| compound | theory | remark | per-path rate constant for interlayer hopping down the step at 25 °C [s⁻¹] | per-path rate constant for interlayer hopping down the step at 100 °C [s⁻¹] | per-path rate constant for interlayer hopping down the step at 250 °C [s⁻¹] | per-path rate constant for interlayer hopping down the step at 400 °C [s⁻¹] |
|---|---|---|---|---|---|---|
| lone Nb adatom on stepped Ir(111) at the B step (triangular microfacet) | transition-state theory on r2SCAN+rVV10 | this method missed its lab check on barriers; the program warned about an electronic state | 0.0086 | 7.0 | 15000 | 1e+06 |